DFT results

## Sr2RhAuIn4 (Amm2, orthorhombic)
r2SCAN meta-GGA results
reflectance at 450 nm: 53 %
reflectance at 550 nm: 49 %
reflectance at 633 nm: 51 %
reflectance at 650 nm: 51 %

## V2FeRu (P4/mmm, tetragonal)
r2SCAN meta-GGA results
reflectance at 450 nm: 62 %
reflectance at 550 nm: 56 %
reflectance at 633 nm: 55 %
reflectance at 650 nm: 55 %

## Cu4ScTe4 (I-42m)
r2SCAN meta-GGA results
reflectance at 450 nm: 37 %
reflectance at 550 nm: 34 %
reflectance at 633 nm: 28 %
reflectance at 650 nm: 27 %

## PtAu6Zn10 (P-31m)
r2SCAN meta-GGA results
reflectance at 450 nm: 68 %
reflectance at 550 nm: 72 %
reflectance at 633 nm: 75 %
reflectance at 650 nm: 75 %

## La2RhPt (Amm2, orthorhombic)
r2SCAN meta-GGA results
reflectance at 450 nm: 53 %
reflectance at 550 nm: 55 %
reflectance at 633 nm: 52 %
reflectance at 650 nm: 51 %

## SrIrGe3 (I4mm)
r2SCAN meta-GGA results
reflectance at 450 nm: 42 %
reflectance at 550 nm: 50 %
reflectance at 633 nm: 62 %
reflectance at 650 nm: 63 %

## Fe4Rh5Pt (P4/mmm)
r2SCAN meta-GGA results
reflectance at 450 nm: 59 %
reflectance at 550 nm: 58 %
reflectance at 633 nm: 58 %
reflectance at 650 nm: 58 %

## Sc2Pd6Ga (R-3m)
r2SCAN meta-GGA results
reflectance at 450 nm: 59 %
reflectance at 550 nm: 58 %
reflectance at 633 nm: 59 %
reflectance at 650 nm: 58 %

## Mg4Rh2PdAu (R-3m)
r2SCAN meta-GGA results
reflectance at 450 nm: 48 %
reflectance at 550 nm: 58 %
reflectance at 633 nm: 62 %
reflectance at 650 nm: 62 %

## Sr4NiZn3 (Pmm2, orthorhombic)
r2SCAN meta-GGA results
reflectance at 450 nm: 56 %
reflectance at 550 nm: 61 %
reflectance at 633 nm: 64 %
reflectance at 650 nm: 65 %

## ScZrCu4Ga2 (P-6m2, hexagonal)
r2SCAN meta-GGA results
reflectance at 450 nm: 49 %
reflectance at 550 nm: 50 %
reflectance at 633 nm: 45 %
reflectance at 650 nm: 43 %

## CoGaGe (F-43m, cubic)
r2SCAN meta-GGA results
reflectance at 450 nm: 48 %
reflectance at 550 nm: 48 %
reflectance at 633 nm: 51 %
reflectance at 650 nm: 53 %

## Au3In2Ge (Cmc2_1, orthorhombic)
r2SCAN meta-GGA results
reflectance at 450 nm: 80 %
reflectance at 550 nm: 80 %
reflectance at 633 nm: 81 %
reflectance at 650 nm: 81 %

## YbHg3 (P6_3/mmc, hexagonal)
r2SCAN meta-GGA results
reflectance at 450 nm: 70 %
reflectance at 550 nm: 68 %
reflectance at 633 nm: 65 %
reflectance at 650 nm: 65 %

## Hf2Rh3In (P4/mmm)
r2SCAN meta-GGA results
reflectance at 450 nm: 40 %
reflectance at 550 nm: 40 %
reflectance at 633 nm: 45 %
reflectance at 650 nm: 45 %

## RhGeSb (P2_1/c, monoclinic)
r2SCAN meta-GGA results
reflectance at 450 nm: 51 %
reflectance at 550 nm: 47 %
reflectance at 633 nm: 42 %
reflectance at 650 nm: 42 %

## La2Cu4AsP3 (P-4m2, tetragonal)
r2SCAN meta-GGA results
reflectance at 450 nm: 52 %
reflectance at 550 nm: 48 %
reflectance at 633 nm: 47 %
reflectance at 650 nm: 46 %

## YVFe4 (F-43m, cubic)
r2SCAN meta-GGA results
reflectance at 450 nm: 56 %
reflectance at 550 nm: 62 %
reflectance at 633 nm: 65 %
reflectance at 650 nm: 64 %

## Mg3In2Sn2 (C2/m, monoclinic)
r2SCAN meta-GGA results
reflectance at 450 nm: 68 %
reflectance at 550 nm: 65 %
reflectance at 633 nm: 65 %
reflectance at 650 nm: 64 %

## Ti4FeCo3 (P4/mmm)
r2SCAN meta-GGA results
reflectance at 450 nm: 52 %
reflectance at 550 nm: 53 %
reflectance at 633 nm: 50 %
reflectance at 650 nm: 49 %

## Pd9AgSb2 (P4/mmm, tetragonal)
r2SCAN meta-GGA results
reflectance at 450 nm: 62 %
reflectance at 550 nm: 65 %
reflectance at 633 nm: 65 %
reflectance at 650 nm: 65 %

## SrRuIrSi2 (I-4m2, tetragonal)
r2SCAN meta-GGA results
reflectance at 450 nm: 35 %
reflectance at 550 nm: 44 %
reflectance at 633 nm: 44 %
reflectance at 650 nm: 44 %

## hafnium mononitride (HfN) (P6_3/mmc, hexagonal)
r2SCAN meta-GGA results
reflectance at 450 nm: 28 %
reflectance at 550 nm: 32 %
reflectance at 633 nm: 49 %
reflectance at 650 nm: 50 %

## ScMgFe4 (F-43m)
r2SCAN meta-GGA results
reflectance at 450 nm: 50 %
reflectance at 550 nm: 52 %
reflectance at 633 nm: 56 %
reflectance at 650 nm: 59 %